formula & symmetry & theory & result \\
\hline
Al$_{3}$As$_{2}$Sb & Cmcm & r2SCAN & average distance from Sb to its 6 nearest neighbors 2.831 Å \\
GeSbTe3 & C2/m & PBEsol & average distance from Sb to its 6 nearest neighbors 3.058 Å \\
Bi$_{3}$Sb$_{5}$Sc$_{10}$Te$_{2}$ & Amm2 & r2SCAN & average distance from Sb to its 6 nearest neighbors 2.955 Å \\
BiS$_{2}$Sb$_{3}$Se$_{2}$Te$_{2}$ & Pm & HSE06+D3 & average distance from Sb to its 6 nearest neighbors 2.890 Å; average distance from Bi to its 6 nearest neighbors 2.949 Å \\
Ge$_{2}$O$_{7}$Sb$_{2}$ & C2/m & HSE06 & average distance from Sb to its 6 nearest neighbors 2.299 Å \\
Pb$_{3}$Pt$_{6}$SbZn$_{2}$ & Pm & r2SCAN & average distance from Sb to its 6 nearest neighbors 2.713 Å; average distance from Pb to its 6 nearest neighbors 2.821 Å \\